According to r²SCAN, ErMgSn [No. 139] (remark: metallic, and in good metals electrons carry most of the heat) has an electronic thermal conductivity LσT at 300 K (Wiedemann–Franz) of 30 W/mK, a K/μ of 1.49, a longitudinal sound velocity v_L of 4.18 km s⁻¹, a v_t of 2.49 km s⁻¹, a Debye sound velocity v_D of 2.76 km s⁻¹, a Debye characteristic temperature of 281 K and a minimum phonon thermal conductivity of 0.60 W/mK.
At the r²SCAN level, Cu9Ti2O6(B2O5)2(BO3)2 [P-1] shows an energy above the hull (EAH) of 44 meV/atom, a cohesive energy E_c of 5.53 eV/atom and a density ρ of 4.19 g/cm3.